First-principles data

With PBEsol+DMFT, we obtain for FePt<sub>4</sub>Ni<sub>4</sub> in I4/mmm (ε_[100] = -0.8%, uniaxial) a largest lasting magnetic moment of any d shell in the paramagnetic regime of 2.740 μ_B and a maximum equal-time d-shell moment of 2.925 μ_B. With PBEsol+DMFT, we obtain for NiPt3 in P4/nmm a largest lasting magnetic moment of any d shell in the paramagnetic regime of 0.358 μ_B, a maximum equal-time d-shell moment of 1.042 μ_B and a quasiparticle mass enhancement of 1.370. With PBEsol+DMFT, we obtain for SrMnSn in P4/nmm (at 1.5 GPa) a largest lasting magnetic moment of any d shell in the paramagnetic regime of 4.677 μ_B and a maximum equal-time d-shell moment of 4.716 μ_B. With PBEsol+DMFT, we obtain for TiCoIrPt in P4<sub>2</sub>22 a largest lasting magnetic moment of any d shell in the paramagnetic regime of 1.168 μ_B, a maximum equal-time d-shell moment of 1.704 μ_B and a quasiparticle mass enhancement of 2.849.